Simulation summary

r2SCAN+U gives CaCdMnF6 (space group P42nm) a mean atoms-in-molecules (AIM) charge on Ca of 1.69 e, a mean atoms-in-molecules (AIM) charge on Cd of 1.51 e, a mean atoms-in-molecules (AIM) charge on Mn of 1.66 e and a mean atoms-in-molecules (AIM) charge on F of -0.81 e.
DFT (r2SCAN) predicts that Y12Cu6Ga (space group Im-3) has an absorption cross section per unit volume of a small sphere in water from 400 to 700 nm of 22 μm²/μm³ and an absorption cross section per unit volume of a small sphere in water from 700 to 1350 nm of 5.5 μm²/μm³.
DFT (r2SCAN) gives BaInBrCl2 (space group P2_1/m) a r2SCAN gap without SOC of 3.57 eV.
DFT (r2SCAN) gives WMnCo (space group Imma) a W 5d PDOS per atom integrated over occupied states of 5.1, a band center ε_5d − EF of occupied W states of -2.75 eV, a Mn 3d PDOS per atom integrated over occupied states of 5.7, a band center ε_3d − EF of occupied Mn states of -3.05 eV, a Co 3d PDOS per atom integrated over occupied states of 7.8 and a band center ε_3d − EF of occupied Co states of -2.37 eV.
DFT (r2SCAN) gives TaPd3Pt4 (space group I4/mmm) an ωp of 3.82 eV, a Fermi velocity vF (rms) of 3.87 ×10⁵ m/s, an electrical resistivity times electron MFP of 14.8 ×10⁻¹⁶ Ω m², a min. plasma freq. of 2.72 eV, a largest principal plasma frequency of 4.27 eV and a ρλ product along the best axis of 12.1 ×10⁻¹⁶ Ω m².
DFT (r2SCAN) gives Dy6IO12 (space group R-3) a shortest I–O bond length of 2.02 Å and a shortest Dy–O bond length of 2.20 Å.
r2SCAN+U predicts that Ra2MgPuO6 (space group Fm-3m) has a Vzz(Ra) of 2.09 ×10²¹ V/m², an asymmetry parameter η of the Ra EFG tensor of 0.01, a Vzz(Mg) of 0.011 ×10²¹ V/m², an asymmetry parameter η of the Mg EFG tensor of 0.27, a magnitude of CQ(Mg) of 0.054 MHz and a position of the highest-frequency peak in the magnesium NQR spectrum of 0.016 MHz.
GW (G0W0@r2SCAN) gives TiSnO4 (space group Cmmm) a calculated band gap Eg of 3.67 eV.
DFT (r2SCAN) predicts that GdYbAgS3 (space group C2/m) has a calculated E_gap with SO coupling of 0.00 eV.
DFT (r2SCAN) predicts that LaRuAsF (space group P4/nmm) has a reflectivity for light of wavelength 450 nm of 39 %, a reflectivity for light of wavelength 550 nm of 48 %, a reflectivity for light of wavelength 633 nm of 47 % and a reflectivity for light of wavelength 650 nm of 47 %.
r2SCAN+rVV10 gives CuC4ONH7Cl (space group C2/m) a single-crystal elastic constant C44 of 3.7 GPa, a single-crystal elastic constant C55 of 11.4 GPa, a single-crystal elastic constant C66 of 5.1 GPa, a single-crystal elastic constant C15 of -3.9 GPa, a single-crystal elastic constant C25 of 3.0 GPa and a single-crystal elastic constant C35 of -0.7 GPa.
DFT (r2SCAN) predicts that CaTiPt2 (space group P4/mmm) has a bulk modulus of 116 GPa.